First-principles data

Calculations on Hf5TiZr3 (P-62m, No. 189) with isotropic Eliashberg theory in PBEsol, with spin-orbit coupling yield a superconducting transition temperature from isotropic Eliashberg theory including spin-orbit coupling of 0.8 K.